r²SCAN+rVV10 gives a neutral Se atom on Ge's site in Cl-passivated Ge(110) (1.36 nm² surface cell) (remark: includes the strain of a crowded layer) a mean length of the Se atom's bonds to the host (in the top atomic layer) of 2.56 Å, a mean length of the Se atom's bonds to the host (in the fourth atomic layer) of 2.62 Å, a mean length of the Se atom's bonds to the host (in the sixth atomic layer) of 2.62 Å and a mean length of the Se atom's bonds to the host (in the top atomic layer, without that site's Cl) of 2.49 Å.